- Ba3Mo2As4 in P-43m: r2SCAN magnetization M 0.00 Bohr magnetons per atom